| compound | space group | system | functional | V/N [Å³/atom] |
|---|---|---|---|---|
| WSn<sub>2</sub> | I4/mcm | - | HSEsol+SOC | 20.1 |
| RuPd5 | P-62m | - | r2SCAN+rVV10 | 14.5 |
| C<sub>5</sub>Si<sub>3</sub> | Cm | - | revPBE0 | 9.2 |
| In<sub>3</sub>AlAs<sub>4</sub> | R3m | - | LDA | 26.2 |
| Ca<sub>3</sub>GeO<sub>5</sub> | P-43m | - | MACE-MPA-0 (machine-learned potential) | 14.8 |
| Hf<sub>2</sub>ZrAlC<sub>4</sub> | Pmmm | - | PBEsol | 11.9 |
| GaAlSb2 | R3m | +2.4% biaxial strain in the (0001) plane | PET-MAD-S 1.6 (machine-learned potential) | 30.3 |
| SnB<sub>2</sub>O<sub>3</sub>Br<sub>2</sub> | P31m | - | r2SCAN+rVV10 | 16.4 |